Calculated properties

* the reactant complex of the gas-phase protolysis TaH3Cp2 + HCl → TaH2Cp2Cl + H2, singlet: ωB97M-V//ωB97X-D3(BJ) (remark: not checked against measurements) relative enthalpy at 298 K (vs. separated reactants) -28.1 kJ mol⁻¹